Computed values

gas-phase reaction S(OEt)2 → S(OH)(OEt) + C2H4 / r2SCAN-D4//PBE0-D3(BJ) (remark: not checked against measurements) / reaction enthalpy change, ΔH_rxn (298 K) 78.0 kJ/mol
the gas-phase silylation Co(tmeda)Cl2 + SiH4 → Co(tmeda)(SiH3)Cl + HCl, tmeda: tetramethylethylenediamine / ωB97M-V//ωB97X-D3(BJ) (remark: not checked against measurements) / enthalpy change from reactants to products at 298 K 150.4 kJ/mol / Gibbs free energy of reaction at 100 °C and 1 bar 145.5 kJ/mol / Gibbs free energy of reaction at 200 °C and 1 bar 144.1 kJ/mol / Gibbs free energy of reaction at 300 °C and 1 bar 142.6 kJ/mol / Gibbs free energy of reaction at 400 °C and 1 bar 141.0 kJ/mol
gas-phase reaction Te(iBu)2 → TeH(iBu) + Me2C=CH2 / PBE0-D3(BJ) (remark: not checked against measurements) / reaction enthalpy change, ΔH_rxn (298 K) 87.6 kJ/mol / ΔS of reaction at T = 298 K and p = 1 bar 184 J/(mol K)
Rh(acac) + SiH4 → RhH(SiH3)(acac) (oxidative addition, gas phase), acac: acetylacetonate / PBE0-D3(BJ)//ωB97X-D3(BJ) (remark: the same calculation in ωB97M-V missed its lab check on transition metals' reaction enthalpies; a ground state's spin is unsure; the bond is only partly broken in the product) / enthalpy change from reactants to products at 298 K -198.9 kJ/mol
the gas-phase reaction Mo(OMe)6 + H2O → Mo(OH)(OMe)5 + MeOH / r2SCAN-D4//PBE0-D3(BJ) (remark: not checked against measurements) / reaction enthalpy change, ΔH_rxn (298 K) 18.8 kJ/mol
WOF4 + CH3OH → WO(CH3O)F3 + HF (gas-phase protonolysis) / ωB97M-V//ωB97X-D3(BJ) (remark: this method missed its lab check on transition metals' reaction enthalpies) / enthalpy change from reactants to products at 298 K 4.5 kJ/mol / Gibbs free energy of reaction at 100 °C and 1 bar 5.0 kJ/mol / Gibbs free energy of reaction at 200 °C and 1 bar 5.7 kJ/mol / Gibbs free energy of reaction at 300 °C and 1 bar 6.3 kJ/mol / Gibbs free energy of reaction at 400 °C and 1 bar 7.0 kJ/mol
the gas-phase abstraction InF3 + SiCl3 → InF2 + SiCl3F / PBE0-D3(BJ)//ωB97X-D3(BJ) / enthalpy change from reactants to products at 298 K -212.1 kJ/mol
gas-phase oxidative addition Ir(hfac)(CO)2 + H2 → IrH2(hfac)(CO)2, hfac: hexafluoroacetylacetonate / r2SCAN-D4//ωB97X-D3(BJ) (remark: the same calculation in ωB97M-V missed its lab check on transition metals' reaction enthalpies) / enthalpy change from reactants to products at 298 K -7.2 kJ/mol
gas-phase reaction MoO2Br2 + H2 → MoO2HBr + HBr / CCSD(T)//PBE0-D3(BJ) (remark: not checked against measurements) / reaction enthalpy change, ΔH_rxn (298 K) 125.9 kJ/mol
exchange reaction TaF5(g) + BCl3(g) → TaClF4(g) + BCl2F(g) / r2SCAN-D4//ωB97X-D3(BJ) (remark: not checked against measurements) / enthalpy change from reactants to products at 298 K -29.9 kJ/mol
gas-phase abstraction Ir(EtCp)(cod) + H → Ir(cyclo[CH2CH2CHCHCH2CHCHCH])(EtCp) + H2, cod: 1,5-cyclooctadiene / PW6B95-D3(BJ)//ωB97X-D3(BJ) (remark: the same calculation in ωB97M-V missed its lab check on transition metals' reaction enthalpies) / enthalpy change from reactants to products at 298 K -56.2 kJ/mol
exchange reaction TiCl4(g) + Zn(C2H5)2(g) → Ti(C2H5)Cl3(g) + Zn(C2H5)Cl(g) / CCSD(T)//ωB97X-D3(BJ) (remark: not checked against measurements) / enthalpy change from reactants to products at 298 K -17.5 kJ/mol
gas-phase reaction Sc(NHMe)3 → ScH(NHMe)2 + HN=CH2 / PBE0-D3(BJ) (remark: not checked against measurements) / reaction enthalpy change, ΔH_rxn (298 K) 222.0 kJ/mol / ΔS of reaction at T = 298 K and p = 1 bar 154 J/(mol K)
gas-phase reaction TaF4(NMe2) → TaHF4 + MeN=CH2 / ωB97M(2)//PBE0-D3(BJ) (remark: not checked against measurements) / reaction enthalpy change, ΔH_rxn (298 K) 221.2 kJ/mol
gas-phase reaction H2O → OH + H / optB88-vdW//PBE0-D3(BJ) (remark: not checked against measurements) / molar enthalpy of reaction at 298 K 493.8 kJ/mol
gas-phase reaction Mg(NMe2)2 → MgH(NMe2) + MeN=CH2 / CCSD(T)//PBE0-D3(BJ) (remark: not checked against measurements) / reaction enthalpy change, ΔH_rxn (298 K) 132.4 kJ/mol
gas-phase ligand exchange Pt(MeCp)(CH3)3 + Al(CH3)3 → Pt(CH3)4 + Al(MeCp)(CH3)2 / PW6B95-D3(BJ)//ωB97X-D3(BJ) (remark: not checked against measurements) / enthalpy change from reactants to products at 298 K 122.6 kJ/mol
gas-phase reaction Sr(OiPr)2 → Sr(OH)(OiPr) + propene / CCSD(T)//PBE0-D3(BJ) (remark: not checked against measurements) / reaction enthalpy change, ΔH_rxn (298 K) 60.3 kJ/mol
gas-phase reaction Al(CH3O)(CH3)2 → Al(CH3O) + C2H6 / ωB97M(2)//PBE0-D3(BJ) (remark: not checked against measurements) / molar enthalpy of reaction at 298 K 99.3 kJ/mol
gas-phase reaction AsH2(SMe) → AsH + MeSH / ωB97M-V//PBE0-D3(BJ) in PySCF (remark: not checked against measurements) / reaction enthalpy change, ΔH_rxn (298 K) 174.1 kJ/mol
gas-phase reaction Ti(OMe)4 + HF → TiF(OMe)3 + MeOH / r2SCAN-D4//PBE0-D3(BJ) (remark: not checked against measurements) / reaction enthalpy change, ΔH_rxn (298 K) -49.4 kJ/mol
gas-phase reaction Pd(acac)2 + H2 → PdH(acac) + Hacac, acac: acetylacetonato / ωB97M(2)//PBE0-D3(BJ) (remark: not checked against measurements) / reaction enthalpy change, ΔH_rxn (298 K) 158.7 kJ/mol
exchange reaction IrF6(g) + AlH3(g) → IrHF5(g) + AlH2F(g) / PBE0-D3(BJ)//ωB97X-D3(BJ) (remark: not checked against measurements; strong spin-orbit coupling is left out) / enthalpy change from reactants to products at 298 K -194.5 kJ/mol
the gas-phase reaction Ta(NEt2)5 → TaH(NEt2)4 + EtN=CHMe / ωB97M(2)//PBE0-D3(BJ) (remark: not checked against measurements) / reaction enthalpy change, ΔH_rxn (298 K) 122.7 kJ/mol
gas-phase protolysis CuCl + HN(CH3)2 → Cu(N(CH3)2) + HCl / CCSD(T)//ωB97X-D3(BJ) (remark: the same calculation in ωB97M-V missed its lab check on transition metals' reaction enthalpies) / enthalpy change from reactants to products at 298 K 138.6 kJ/mol
abstraction MoOF4(g) + SiH3(g) → MoOF3(g) + SiH3F(g) / PBE0-D3(BJ)//ωB97X-D3(BJ) (remark: the same calculation in ωB97M-V missed its lab check on transition metals' reaction enthalpies) / enthalpy change from reactants to products at 298 K -183.8 kJ/mol
gas-phase reaction WOI → WI + O / rev-vdW-DF2//PBE0-D3(BJ) (remark: not checked against measurements) / molar enthalpy of reaction at 298 K 776.0 kJ/mol
the gas-phase reaction TaCl4(OiPr) → TaCl4(OH) + propene / r2SCAN-D4//PBE0-D3(BJ) (remark: not checked against measurements) / reaction enthalpy change, ΔH_rxn (298 K) 92.1 kJ/mol
MoO2F2 + CH3OH → Mo(OHCH2O)(OH)F2 (addition, gas phase) / PW6B95-D3(BJ)//ωB97X-D3(BJ) (remark: not checked against measurements) / enthalpy change from reactants to products at 298 K 47.0 kJ/mol
the gas-phase reaction InCl2(OEt) → InCl2(OH) + C2H4 / ωB97M-V//PBE0-D3(BJ) (remark: not checked against measurements) / reaction enthalpy change, ΔH_rxn (298 K) 53.4 kJ/mol / ΔG (298 K, 1 bar) 7 kJ/mol / ΔG (500 K, 1 bar) -28 kJ/mol / ΔG (700 K, 1 bar) -62 kJ/mol
the gas-phase reaction Ru(CO)5 → Ru(CO)4 + CO / RPBE//PBE0-D3(BJ) (remark: the same calculation in ωB97M-V missed its lab check) / molar enthalpy of reaction at 298 K 105.9 kJ/mol
gas-phase reaction of RhCl(PF3)2 with NH3 giving the oxidative-addition product RhH(NH2)Cl(PF3)2 / CCSD(T)//ωB97X-D3(BJ) (remark: the same calculation in ωB97M-V missed its lab check on transition metals' reaction enthalpies) / enthalpy change from reactants to products at 298 K 14.3 kJ/mol